Calculated properties

When Si2S3 (space group P-31m) is calculated with hybrid DFT (HSE06), the calculated band gap Eg is 3.3 eV.
We ran DFT (r2SCAN) on a (010)-oriented Ra2PtAu2 surface (space group No. 63) and found that its E_vac − EF is 1.7 eV.